Within rev-vdW-DF2, Al(CH3)2Cl on CH3-covered, Al-terminated θ-CuAl2(001) (CH3 coverage 6.8 nm⁻²) (cell cross-section 1.46 nm^2) (remark: this method missed its lab check on clean surfaces; the surface itself rearranges; it binds differently on the clean surface) is found to have an adsorption energy relative to that on the clean surface (positive = destabilized) of 0.78 eV. Within rev-vdW-DF2, the band of the Ge-H stretch of GeH bonded to B, Ge and two Si (one mode per cell) at the reacting site after the step BH3(g) + H* → BH2* + H2(g) (at a surface Ge atom next to Ge) on H:Si(001)-2×1 (supercell cross-section 2.4 nm²) (remark: the product may have lower forms) is found to have an average bond length for the stretching mode of 1.563 angstrom.